Computed values

BiTiO$_{3}$ [R-3c, no. 167] | optB86b-vdW | density of electronic states g(E) within roughly 0.4 eV on either side of the Fermi level 0.408 states/eV per atom
AlPb$_{3}$ [Pm-3m, no. 221] | GGA-PBEsol (remark: doubtful) | density of electronic states g(E) within roughly 0.4 eV on either side of the Fermi level 0.569 states/eV per atom
ordered Sr$_{0.75}$Ca$_{0.25}$Mg$_{2}$ [P3m1, no. 156] | r²SCAN (remark: doubtful) | density of electronic states g(E) within roughly 0.4 eV on either side of the Fermi level 0.703 states/eV per atom
IrRu [C2/m, no. 12] | GGA-PBE | density of electronic states g(E) within roughly 0.4 eV on either side of the Fermi level 0.912 states/eV per atom